Computed values

We ran r²SCAN on r²SCAN+rVV10 geometries on an N atom (bonded to 2 C and Hf, and to Ir of the surface; one of 2 alike) of intact adsorbed Hf(NEtMe)4 on clean (111) surface of iridium (coverage 0.63 per nm²) and found that its net Bader charge of the nitrogen atom in the ground state is -1.13 e, its Bader charge of N with the core hole (hole charge included) is -1.15 e and its Bader electrons gained by the adsorbate upon core-hole creation (overestimates the charge transfer) is 0.67.

When the reactant complex of the gas-phase ligand exchange NiCl2 + SiH(CH3)3 → NiHCl + SiCl(CH3)3 (triplet) is calculated with ωB97X-D3(BJ), the r(Si–Cl) for the bond made in the reaction is 3.71 Å and the bond order (Mayer) of the Si–Cl bond formed on going from reactants to products is 0.00.

When a surface Ti atom (bonded to 5 O, and to O of the adsorbate; 1.5 Å below the adsorbate-free surface's top heavy atom) beside intact adsorbed EtCOOH on anatase TiO2(001) hydroxylated to 4.7 terminal OH groups/nm² (coverage 0.78 per nm²) is calculated with PBEsol ΔSCF on r²SCAN+rVV10 geometries (remark: the real surface's full reconstruction is left out; less sure for a transition metal in a compound), the EB(Ti 2p3/2) − EB(substrate Ti 2p3/2) is 0.19 eV.

We ran PBEsol on O in an interstitial position adjacent to a substitutional S impurity in alpha-Ge (at the measured lattice, charge +2, Cs symmetry, local vibrational mode: the highest of 3, an asymmetric Ge-O-Ge stretch) and found that its harmonic frequency calculated in the 64-atom host supercell with one k-point is 810 cm-1.

When substitutional Si on the As site adjacent to a Ga-on-As antisite defect in ZB GaAs (charge 0, spin 1/2, about C1 symmetry, nucleus: Ga with 3 As at 2.43 to 2.47 Å and 1 Ga at 2.52 Å, 2.52 Å from the atom with the most spin) is calculated with HSE06 (remark: sensitive to the k-mesh), the net spin within the atom's Voronoi cell is 0.156 electrons, the spin-up minus spin-down s occupation in the atom's PAW sphere is 0.015 electrons, the local p-channel spin population (PAW-sphere projection) is 0.122 electrons and the d-orbital spin population in the atom's PAW sphere is 0.012 electrons.

When an O atom (bonded to 3 In; 2.28 Å from the defect) at an O vacancy holding two H (charge 0; as two H on metals; the missing O was bonded to 2 In and 2 Ga; nearest metals Ga at 1.8 Å, In at 2.3 Å, Ga at 2.5 Å, In at 2.6 Å and Ga at 3.5 Å) in amorphous In-Ga oxide (In:Ga = 3:1) is calculated with LAK on r²SCAN geometries (remark: such values missed their lab check; a learned potential made the glass), the C_Q (e²qQ/h) of ¹⁷O is 5.88 MHz.

We ran HSE06 on Mg on Si's site next to P on Si's site in α-quartz SiO2 (P3221) (in its lowest form at each charge) (remark: the supercell may bias an open shell's anisotropy; not checked against measurements) and found that its slope of the defect formation energy versus biaxial strain in the (001) plane (tensile positive) for charge state 0 is -39 meV/%, its lowest slope of formation energy vs. tensile strain among defect orientations, uniaxial stress along [100], charge 0 is -46 meV/% and its maximum ∂E_form/∂ε over orientations, uniaxial tension along [100] with lateral relaxation, charge state 0 is 23 meV/%.

We ran LAK on r²SCAN geometries on an O atom (bonded to 2 Ga and 1 Zn; to 2 Ga and 2 Zn without the defect; 2.55 Å from the defect) at interstitial H (charge +1; as a hydroxyl; nearest metals Ga at 2.5 Å, Zn at 2.6 Å, Zn at 2.7 Å, Ga at 2.8 Å and Zn at 3.0 Å) in amorphous Ga-Zn oxide (Ga:Zn = 1:2) (remark: such values missed their lab check; a learned potential made the glass; includes a lasting rearrangement of the glass) and found that its C_Q (e²qQ/h) of ¹⁷O is 3.36 MHz.

When gaseous Hf(NMe2)3(NSi2H6)⁻ (doublet, anion of: tris(dimethylamido)(disilylamido)hafnium) is calculated with ωB97X-D3(BJ) (remark: the ion is at best metastable), the net Hirshfeld charge on the Hf atom is 0.55 e, the least positive Hirshfeld partial charge on a dimethylamido (NMe2) ligand is -0.37 e, the most positive Hirshfeld partial charge on a single N(CH3)2 ligand is -0.31 e, the Hirshfeld charge on the disilylamido ligand is -0.56 e, the Hirshfeld ρs(Hf) is 0.71 and the minimum Hirshfeld spin population on a single dimethylamido ligand is 0.06.

When substitutional Hg on the Ga site in wurtzite GaN (P6_3mc) (charge -1, atom: N with 3 Ga at 1.89 to 1.90 Å and 1 Hg at 2.23 Å, 2.2 Å from the defect) is calculated with r²SCAN, the net Bader charge on N in the ground state is -1.53 e and the N Bader charge variation ΔQ with respect to the perfect lattice is 0.08 e.

When the ligand transfer O* + TiF4 → O-TiF3* + F*, which hands F to a top Ga atom (originally bonded to 3 O) on clean β-Ga2O3(010) surface (1.37 nm² cell) is calculated with ωB97M-V//r²SCAN+rVV10 (remark: not checked against measurements; includes a rearrangement of the surface; other bonds change too; the surface is metastable, as it has a lower form), the E_rxn at the lowest-energy site found, separated reactants → product is -3.94 eV.

When the second saddle point along the reaction path for In–O bond rupture by HCl in water-solvated In(OH)2(H2O)-OIn(OH)2(H2O) (cluster model for In2O3) (3 further explicit waters, etchant at 1 mol/L, its parts already together, a path on which the metal first binds the new group; at this point: In-O breaks) is calculated with B3LYP-D4/C-PCM, the In-O bond distance (bond to the leaving group) is 3.000 Å and the magnitude of the imaginary wavenumber is 83 cm-1.

We ran r²SCAN on r²SCAN+rVV10 geometries on a Cl atom (in Cl5W; bonded to W; Cl-W 2.26 Å; one of 2 alike) of reacted WCl6 (split into Cl5W (on Hf and O) and Cl (on Hf)) on pristine (-111) facet of m-HfO2 (coverage 0.76 per nm²) (remark: other products may be lower) and found that its net Bader charge of the chlorine atom in the ground state is -0.40 e and its initial-state Cl 2p3/2 CLS range over like atoms (max − min) is 0.22 eV.

When a Si dangling bond (backed by two O and one Si) with added CH3 near the interface of SiO2 on Si(110) (1.4 Å into the amorphous SiO2 from interface 1) is calculated with HSE06 (remark: one site in one model; shallow levels aren't counted; a lower structure may be missing), the most stable charge state over the full Si bandgap is 0.00 e.

We ran rev-vdW-DF2 on SiH3SiH2 on CoSi(100) (Co/Si termination) precovered by 1,4-diisopropyl-1,4-diazabutadiene at 0.6 per nm² (1.56 nm² cell, iPr-dad: 1,4-diisopropyl-1,4-diazabutadiene) (remark: this method missed its lab check on clean surfaces; the clean surface's cell may differ in width) and found that its coverage-induced change in adsorption energy from the clean surface (positive if weaker) is -0.20 eV.

When substitutional N on the O site in monoclinic ZrO2 (P2_1/c) (on the O site with 3 Zr neighbours at a mean 2.09 Å, net spin 0 μB at charge +5 and 1 μB at charge +4) is calculated with HISS (remark: it has rearranged away from the named sites; an unsure charge correction; this method missed its lab check), the (+5/+4) charge transition level above the VBM is 1.19 eV and the (+5/+4) charge transition level below the CBM is 4.94 eV.

We ran LAK on r²SCAN geometries on an O atom (neighbours Ga at 1.81 Å (which has 4 O), In at 2.14 Å (5 O), In at 2.17 Å (4 O); 3.38 Å from the defect) at an O vacancy (charge 0; the missing O was bonded to 3 In; nearest metals In at 1.8 Å, In at 2.0 Å, In at 2.5 Å, Zn at 3.4 Å and Ga at 3.5 Å) in amorphous In-Ga-Zn oxide (In:Ga:Zn = 2:3:1) (remark: such values missed their lab check; a learned potential made the glass) and found that its C_Q (e²qQ/h) of ¹⁷O is 3.91 MHz and its EFG tensor asymmetry is 0.47.

When a CuInP2S6-type monolayer of CuBiP2S6 (relaxed from a polar start, dipole pointing up) is calculated with LDA (remark: not checked against measurements; another form is lower than the polar one), the lattice constant is 6.134 Å, the thickness measured from the bottom atomic plane to the top atomic plane is 3.39 Å, the vertical 2D polarization (up is positive) is 2.37 pC/m and the electrostatic potential jump across the slab, top minus bottom vacuum is 0.267 V.

When an isolated Ga atom dissolved in a-SiO2 (OH:Si = 1:6) (charge 0, mean over cells' lowest sites) is calculated with PBEsol on r²SCAN geometries (remark: not checked against measurements; the glass is a bond-switching model), the E_sol vs. bulk Ga is 2.05 eV and the solution energy relative to a free Ga atom is -1.02 eV.

When an O atom (neighbours Ga at 1.86 Å (which has 4 O), Zn at 1.91 Å (4 O), In at 2.10 Å (5 O)) in amorphous InGaZnO4 of low density (5.53 g/cm³) (defect-free, quenched sample 8, 1 eV broadening, energy scale calibrated to ZnO's measured peak) is calculated with r²SCAN with half a core hole (remark: not checked against measurements; a learned potential made the glass), the O K-edge XANES peak height (absolute cross section, peak 1 of 2) is 0.94 Mb and the oxygen K-edge photoabsorption cross section at peak 2 of 2 is 1.15 Mb.

We ran r²SCAN on an O atom (bonded to 2 In and 1 Ga; 3.44 Å from the defect) at interstitial H (charge -1; as a hydroxyl; nearest metals Zn at 2.5 Å, Zn at 2.6 Å, Ga at 2.7 Å, In at 2.7 Å and In at 2.8 Å) in amorphous InGaZnO_x (In/Ga/Zn molar ratio 5/1/6) (remark: such values missed their lab check; a learned potential made the glass; it may ionize in a larger cell; metals trap two of the electrons, and in HSE06 such forms are almost never as stable as charge +1; includes a lasting rearrangement of the glass) and found that its C_Q (e²qQ/h) of ¹⁷O is 4.67 MHz and its EFG tensor asymmetry is 0.44.

When gaseous BMe(OPh) (name: methyl(phenoxo)boron) is calculated with ωB97M-V//ωB97X-D3(BJ) (remark: not checked against measurements), the IP_ad is 5.56 eV.

When SiH2I2* → SiHI2* + H* on the Si-terminated NiSi2(111) surface with 1.7 PF3/nm² preadsorbed (1.15 nm² cell) is calculated with optB88-vdW//rev-vdW-DF2 (remark: the same calculation in rev-vdW-DF2 missed its lab check on clean surfaces' barriers; any barrier to entering the layer is left out), the ETS relative to the gas-phase reactant is -0.08 eV.

When ScI3 adsorbed on Al/Sc-terminated Al3Sc(111) precovered with 5.2 C2H5 per nm² (1.16 nm² cell) is calculated with rev-vdW-DF2, the d_max(Sc-I) within the adsorbate is 2.72 Å.